DFT results

At the HSE06 level, an atomically thin sheet of WSSe (remark: doubtful) shows an ionization energy of 6.22 eV.
According to PBE+D3(BJ), Se_S (q = 0) in ordered W0.5Mo0.5SSe (space group P-6m2) (24-atom supercell, elemental reference states) has a defect formation energy of 0.56 eV.